First-principles data

LDA predicts that polar orthorhombic (Pca21) HfO2 with Gd on 6.25% of the cation sites and compensating vacancies on 1.56% of the O sites ((001) film at 0% biaxial strain, one quasi-random Hf30Gd2O63 cell, uniform polarization reversal through the tetragonal structure) (remark: the same calculation in r2SCAN+rVV10 missed its lab check; real films switch at far lower fields) has an intrinsic coercive field for forward switching, from the steepest slope of the energy path of 14.0 MV/cm and an intrinsic coercive field for backward switching, from the steepest slope of the energy path of 12.3 MV/cm.
PBEsol ΔSCF on r2SCAN+rVV10 geometries gives a C atom (bonded to 2 F and C, and to W of the surface; one of 2 alike) of intact adsorbed hexafluorobutadiene on bare W(110) surface (coverage = 0.88/nm2) (remark: not checked against measurements; at best metastable, as a reacted form is lower) a work-function-corrected C 1s BE shift (adsorbate-free surface Φ added) relative to C bonded to 2 F and C in gas-phase C<sub>4</sub>F<sub>6</sub> of -3.58 eV.
r2SCAN ΔSCF on r2SCAN+rVV10 geometries predicts that a Cl atom (in Cl2Ta; bonded to Ta; accepting an H bond from O) of the adsorbed product of the step O-H* + (O)2TaCl3* → (O)3TaCl2* + HCl (earlier: TaCl5 binds at O-H and loses Cl as HCl, then the grafted group loses Cl as HCl to another O-H) on amorphous SiO2 with 4.1 OH per nm² (coverage 0.69 per nm²) (remark: not checked against measurements; one small patch, and a learned potential made the glass; the surface is metastable, as it has a lower form; the product may have lower forms) has an E<sub>B</sub>(Cl 2p3/2) minus mean E<sub>B</sub> of the 5 Cl bonded to Ta in gaseous TaCl<sub>5</sub> of -1.01 eV, an initial-state Cl 2p3/2 core-level shift vs. Cl bonded to Ta in gas-phase TaCl<sub>5</sub>, averaged over 5 such atoms of -0.61 eV and a screening contribution to the Cl 2p3/2 CLS with respect to Cl bonded to Ta in TaCl<sub>5</sub>(g), averaged over 5 such reference atoms of -0.40 eV.
PBEsol ΔSCF on r2SCAN+rVV10 geometries predicts that a Cl atom (bonded to W, and to Ir of the surface; one of 4 alike) of intact adsorbed WCl6 on bare Ir(111) surface (coverage = 0.98/nm2) (remark: not checked against measurements; at best metastable, as a reacted form is lower) has a BE(Cl 2p3/2) + Φ(adsorbate-free surface) − BE(Cl 2p3/2, Cl bonded to W in WCl<sub>6</sub> gas) of -1.74 eV.